Calculated properties

At the DFT-PBE level, rhombohedral Al2AsSb (space group #160) shows a second-order elastic constant C13 of 28.69 GPa, a second-order elastic constant C33 of 115.0 GPa and a second-order elastic constant C44 of 29.36 GPa.

At the DFT-PBEsol level, tetragonal Ta2WRu (space group #123) shows a second-order elastic constant C13 of 175.0 GPa, a second-order elastic constant C33 of 451.2 GPa, a second-order elastic constant C44 of 97.58 GPa, a Hill-averaged Poisson ratio of 0.324, a longitudinal wave velocity of the polycrystalline aggregate of 4.970 km s⁻¹ and a polycrystalline shear wave velocity of 2.537 km s⁻¹.

According to PBE+D3(BJ), rhombohedral ScSbSe2Te (space group #160) has a second-order elastic constant C13 of 22.85 GPa, a second-order elastic constant C33 of 60.83 GPa, a second-order elastic constant C44 of 28.42 GPa and a Hill-averaged Poisson ratio of 0.233.

According to DFT-PBE, rhombohedral InAl3O6 (space group #146) has a second-order elastic constant C13 of 103.0 GPa, a second-order elastic constant C33 of 345.1 GPa and a second-order elastic constant C44 of 96.99 GPa.